First-principles data

VFeSi₂ (P2₁) / PBEsol / mean distance from the Fe site to its 13 nearest neighbours: 2.604 Å